According to r²SCAN + spin-orbit coupling, p-type carriers in trigonal ordered ZnTe0.8Se0.2 (space group P3m1) (remark: The undoped crystal's own electrons and holes change the coefficient by 10 μV/K or more up to 10¹⁸ per cm³ at 900 K, and the second set's often at heavier doping and lower temperature too. Those values hang on the gap, and on giving electrons and holes the same relaxation time. r2SCAN usually makes a gap too narrow. HSE06 gives these bands a gap of 1.22 eV) has a thermopower at room temperature for a doping level of 1e+18 cm⁻³ of 333 μV/K, a thermopower at room temperature for a doping level of 1e+19 cm⁻³ of 145 μV/K and a thermopower at room temperature for a doping level of 1e+20 cm⁻³ of 57 μV/K.
At the r2SCAN level, tetragonal V4Co5As5 (space group I-4) shows an effective e_33 along the optimum direction of 1.06 C/m², a longitudinal d_max of 5.5 pC/N, a highest shear-mode piezoelectric charge coefficient of 9.8 pC/N, an abs(d_h) of 0.0 pC/N, a largest longitudinal open-circuit electric field per unit uniaxial stress of 18.1 mV m/N and a highest electromechanical coupling constant K² (thickness mode) of 1.2 %.
According to r2SCAN, ZnGe(PO4)2 (space group C2/m) has a phonon contribution to the Helmholtz free energy (T = 50 K) of 94 meV atom⁻¹, a phonon contribution to the Helmholtz free energy (T = 100 K) of 93 meV atom⁻¹, a phonon contribution to the Helmholtz free energy (T = 200 K) of 86 meV atom⁻¹, a phonon contribution to the Helmholtz free energy (T = 298 K) of 74 meV atom⁻¹, a phonon contribution to the Helmholtz free energy (T = 600 K) of 5 meV atom⁻¹ and a phonon contribution to the Helmholtz free energy (T = 1000 K) of -138 meV atom⁻¹.
At the r2SCAN level, marcasite-type NiSe2 (space group Pnnm) (T = 300 K) shows a lattice component of thermal conductivity (κ_l) of 11 W/m·K, a κ_L (isotopically pure) of 12 W/m·K, a polycrystalline lattice thermal conductivity (100 nm grain size) of 7.6 W/m·K, a lattice thermal diffusivity of 5.1 mm²/s, a C_V/V of 2.11 MJ/(m³ K) and an anharmonic phonon linewidth as a percentage of phonon frequency (weighted by heat capacity) of 0.71.
At the r²SCAN + spin-orbit coupling level, holes in PKU-5 (Al4B6O15) shows a thermopower at 900 K for a doping level of 1e+18 cm⁻³ of 792 μV/K, a thermopower at 900 K for a doping level of 1e+19 cm⁻³ of 593 μV/K, a thermopower at 900 K for a doping level of 1e+20 cm⁻³ of 394 μV/K and a thermopower at 900 K for a doping level of 1e+21 cm⁻³ of 191 μV/K.
According to r²SCAN+rVV10, SrCa5Te6 (space group C2/m) (at 600 K) has a median free path ℓ of the phonons that carry heat of 24 nm, a median velocity of the phonons responsible for heat conduction of 2.0 km s⁻¹ and a thermal-conductivity-weighted median phonon lifetime of 11 ps.
According to HSE06, the barium 3d5/2 core state in palmierite-type Ba3Nb2O8 has an electron binding energy with the valence band edge E_v taken as zero of 772.93 eV.
At the r2SCAN level, hexagonal CuAuAl2O4 (space group P-6m2) (remark: signs depend on the cell's orientation) shows a piezoelectric matrix element d22 (strain-charge form) of -0.2 pC/N.
According to r2SCAN, orthorhombic BaB4O7 (space group Pmn21) (T = 600 K) has a median free path ℓ of the phonons that carry heat of 34 nm, a median velocity of the phonons responsible for heat conduction of 3.7 km s⁻¹ and a thermal-conductivity-weighted median phonon lifetime of 9.2 ps.
At the r²SCAN+U and HSE06 level, triclinic FeSnF6 (space group P-1) shows a low-frequency dielectric constant of 5.4.
At the r2SCAN level, 3C-SrIrO3 shows a one-dimensional r.m.s. amplitude of vibration of strontium atoms at 298 K of 0.083 Å, a one-dimensional r.m.s. amplitude of vibration of iridium atoms at 298 K of 0.056 Å and a one-dimensional r.m.s. amplitude of vibration of oxygen atoms at 298 K of 0.095 Å.
According to r2SCAN, orthorhombic ZrNbO4F (space group P2221) has an effective e_33 along the optimum direction of 0.05 C/m², a longitudinal d_max of 0.4 pC/N, a highest shear-mode piezoelectric charge coefficient of 2.0 pC/N, an abs(d_h) of 0.0 pC/N, a largest longitudinal open-circuit electric field per unit uniaxial stress of 2.0 mV m/N and a highest electromechanical coupling constant K² (thickness mode) of 0.0 %.
At the r²SCAN+rVV10 level, ZrSe3 (space group P21/m) (at 600 K) shows a median phonon group velocity (heat-carrying modes, minimum-κ direction) of 1.5 km s⁻¹ and a median phonon scattering time for heat-carrying modes in the direction of poorest heat conduction of 29 ps.
At the HSE06 level, the O 1s core level of Dy2O3 (space group Ia-3) shows an electron binding energy with the valence band edge E_v taken as zero of 525.99 eV.
According to r²SCAN+U, rhombohedral MgCoFe4O8 (space group R3m) has a closest Fe–O contact distance of 1.91 Å, a closest Co–O contact distance of 1.95 Å and a closest Mg–O contact distance of 2.05 Å.
At the HSE06 + spin-orbit coupling level, p-type carriers in tetragonal ordered Cd0.5Zn0.5S (space group P-4m2) shows a maximum PF/τ at room temperature of 12 ×10¹⁰ W/(m K² s), a maximum PF/τ at 600 K of 42 ×10¹⁰ W/(m K² s) and a maximum PF/τ at 900 K of 77 ×10¹⁰ W/(m K² s).